Simulation summary

1. intermetallic BaAlSn (space group No. 187): r²SCAN calculated band gap Eg 0.00 eV
2. calcium rhodium silicide (CaRh2Si2) (space group No. 139): r²SCAN calculated band gap Eg 0.00 eV
3. B4FeO7 (space group No. 11): HSE06 calculated band gap Eg 4.02 eV
4. strontium tin telluride (Sr2SnTe3) (space group No. 71): HSE06 calculated band gap Eg 1.61 eV